Calculated properties

- Ga2O3 with an amorphous structure, O atom (bonded to 3 Ga at 1.80 to 1.89 Å), defect-free, melt-quenched sample 2: LAK on r²SCAN geometries (remark: such values missed their lab check; a learned potential made the glass) ¹⁷O QCC (C_Q) 3.93 MHz
- amorphous InGaZnO4 of low density (5.24 g/cm³), O atom (neighbours Ga at 1.84 Å (which has 4 O), Zn at 1.91 Å (4 O), Zn at 1.97 Å (5 O), In at 2.63 Å (4 O); H at 2.05 Å; 2.05 Å from the defect) at an O vacancy holding one H (charge -1; as H on metal; the missing O was bonded to 1 In, 2 Ga and 1 Zn; nearest metals Zn at 1.6 Å, In at 2.0 Å, Ga at 2.3 Å, In at 3.2 Å and Ga at 3.4 Å): HSE06 on r²SCAN geometries (remark: such values missed their lab check; a learned potential made the glass; it may ionize in a larger cell; metals trap two of the electrons, and in HSE06 such forms are almost never as stable as charge +1; the sign means little, as η is near 1) ¹⁷O QCC (C_Q) 3.12 MHz, EFG tensor asymmetry 0.86
- amorphous multicomponent oxide with In, Ga and Zn cations in a mole ratio of 4:1:1, O atom (bonded to 1 In, 1 Ga and 2 Zn; 2.64 Å from the defect) at an O vacancy holding one H (charge +1; as H on metal; the missing O was bonded to 3 In and 1 Ga; nearest metals In at 2.1 Å, Ga at 2.2 Å, In at 2.3 Å, In at 2.7 Å and Zn at 3.0 Å): LAK on r²SCAN geometries (remark: such values missed their lab check; a learned potential made the glass) ¹⁷O QCC (C_Q) 2.34 MHz
- amorphous multicomponent oxide with In, Ga and Zn cations in a mole ratio of 1:3:2, O atom (bonded to 2 Ga and 1 Zn; 3.31 Å from the defect) at interstitial H (charge -1; as a hydroxyl; nearest metals Ga at 2.3 Å, Zn at 2.5 Å, Ga at 2.8 Å, Zn at 2.8 Å and Ga at 2.9 Å): LAK on r²SCAN geometries (remark: such values missed their lab check; a learned potential made the glass; metals trap two of the electrons, and in HSE06 such forms are almost never as stable as charge +1) ¹⁷O QCC (C_Q) 5.52 MHz
- amorphous In2O3, O atom (bonded to 3 In at 2.02 to 2.22 Å), defect-free, quenched sample 1: DFT (r2SCAN) (remark: such values missed their lab check; a learned potential made the glass; the sign means little, as η is near 1) ¹⁷O QCC (C_Q) -4.67 MHz, EFG tensor asymmetry 0.94
- In-Zn-O in the amorphous phase (In:Zn at. ratio 1:2), O atom (bonded to 4 In; 3.19 Å from the defect) at an O vacancy (charge 0; the missing O was bonded to 3 In and 1 Zn; nearest metals In at 1.2 Å, Zn at 2.1 Å, In at 2.3 Å, In at 3.1 Å and In at 3.2 Å): LAK on r²SCAN geometries (remark: such values missed their lab check; a learned potential made the glass; the structure isn't a minimum in HSE06) ¹⁷O QCC (C_Q) 4.31 MHz
- amorphous In-Ga-Zn oxide (In:Ga:Zn = 2:1:1), O atom (bonded to 4 In; 3.34 Å from the defect) at interstitial H (charge -1; as a hydroxyl; nearest metals Zn at 2.5 Å, Zn at 2.6 Å, In at 2.6 Å, In at 2.8 Å and Ga at 2.8 Å): LAK on r²SCAN geometries (remark: such values missed their lab check; a learned potential made the glass; metals trap two of the electrons, and in HSE06 such forms are almost never as stable as charge +1; includes a lasting rearrangement of the glass; the sign means little, as η is near 1) ¹⁷O QCC (C_Q) -2.67 MHz
- amorphous In-Ga-Zn oxide (In:Ga:Zn = 3:1:2), O atom (bonded to 2 In and 2 Zn; 3.21 Å from the defect) at an O vacancy holding one H (charge +1; as H on metal; the missing O was bonded to 3 In; nearest metals In at 2.1 Å, In at 2.2 Å, In at 2.6 Å, Zn at 3.3 Å and Zn at 3.5 Å): LAK on r²SCAN geometries (remark: such values missed their lab check; a learned potential made the glass) ¹⁷O QCC (C_Q) 3.82 MHz